Computed values

We ran r²SCAN on LaSn2 [Cmmm] (r2SCAN structure, axes a < c < b) and found that its ρλ along the a axis at constant λ is 15.0 ×10⁻¹⁶ Ω m², its ρλ along the b axis at constant λ is 28.5 ×10⁻¹⁶ Ω m², its ρλ along the c axis at constant λ is 19.5 ×10⁻¹⁶ Ω m² and its ρλ product (constant mean free path, from the direction-averaged conductivity) is 19.6 ×10⁻¹⁶ Ω m². We ran LAK on Lu2Zn17 [R-3m] (r2SCAN structure) and found that its ρλ along the a axis at constant λ is 20.0 ×10⁻¹⁶ Ω m², its ρλ along the c axis at constant λ is 19.0 ×10⁻¹⁶ Ω m² and its ρλ product (constant mean free path, from the direction-averaged conductivity) is 19.7 ×10⁻¹⁶ Ω m². We ran LAK on delta′-Al₃Li (remark: not checked against measurements) and found that its ρλ at constant λ is 8.34 ×10⁻¹⁶ Ω m². When YCo₂B₂ [I4/mmm] (relaxed using the r2SCAN functional) is calculated with GGA-PBEsol, the ρλ along the a axis at constant λ is 18.6 ×10⁻¹⁶ Ω m², the ρλ along the c axis at constant λ is 9.70 ×10⁻¹⁶ Ω m² and the ρλ product (constant mean free path, from the direction-averaged conductivity) is 14.2 ×10⁻¹⁶ Ω m². When La₆Pd₁₃Zn₄ [Im3̄m] (relaxed using the r2SCAN functional) is calculated with r²SCAN, the ρλ at constant λ is 27.8 ×10⁻¹⁶ Ω m². We ran GGA-PBEsol on Chevrel-phase TlMo₆Se₈ (relaxed using the r2SCAN functional) and found that its ρλ along the a axis at constant λ is 46.7 ×10⁻¹⁶ Ω m², its ρλ along the c axis at constant λ is 40.5 ×10⁻¹⁶ Ω m² and its ρλ product (constant mean free path, from the direction-averaged conductivity) is 44.4 ×10⁻¹⁶ Ω m². We ran r²SCAN + spin-orbit coupling on beta-Mo₂N (remark: not checked against measurements; the phonons aren't converged; the lattice has imaginary phonons at 295 K in one or more functionals) and found that its ρλ along the a axis at constant λ is 7.92 ×10⁻¹⁶ Ω m², its ρλ along the c axis at constant λ is 8.96 ×10⁻¹⁶ Ω m² and its (ρ₀λ)_avg, average over transport directions, constant mean free path is 8.24 ×10⁻¹⁶ Ω m². When LuCd₂ [P6/mmm] (relaxed using the r2SCAN functional) is calculated with GGA-PBEsol (remark: the lattice has imaginary phonons at 295 K in one or more functionals), the ρλ along the a axis at constant λ is 13.1 ×10⁻¹⁶ Ω m², the ρλ along the c axis at constant λ is 7.51 ×10⁻¹⁶ Ω m² and the ρλ product (constant mean free path, from the direction-averaged conductivity) is 10.5 ×10⁻¹⁶ Ω m². When Cu2TiAl [Fm-3m] is calculated with LAK (remark: not checked against measurements), the ρλ at constant λ is 11.5 ×10⁻¹⁶ Ω m². We ran LAK on Zr₉Pt₁₁ [I4/m] (relaxed using the r2SCAN functional) and found that its ρλ along the a axis at constant λ is 26.0 ×10⁻¹⁶ Ω m², its ρλ along the c axis at constant λ is 19.8 ×10⁻¹⁶ Ω m² and its ρλ product (constant mean free path, from the direction-averaged conductivity) is 23.5 ×10⁻¹⁶ Ω m². We ran r²SCAN + spin-orbit coupling on MnP-type MoAs (DFT-r2SCAN optimised structure, b_0 < a_0 < c_0) and found that its ρλ along the a axis at constant λ is 15.5 ×10⁻¹⁶ Ω m², its ρλ along the b axis at constant λ is 17.7 ×10⁻¹⁶ Ω m², its ρλ along the c axis at constant λ is 28.3 ×10⁻¹⁶ Ω m² and its ρλ product (constant mean free path, from the direction-averaged conductivity) is 19.2 ×10⁻¹⁶ Ω m². When Sr3Sn5 [Cmcm] (r2SCAN structure, axes b < a < c) is calculated with HSE06, the ρλ along the a axis at constant λ is 47.0 ×10⁻¹⁶ Ω m², the ρλ along the b axis at constant λ is 28.3 ×10⁻¹⁶ Ω m², the ρλ along the c axis at constant λ is 28.4 ×10⁻¹⁶ Ω m² and the ρλ product (constant mean free path, from the direction-averaged conductivity) is 32.7 ×10⁻¹⁶ Ω m².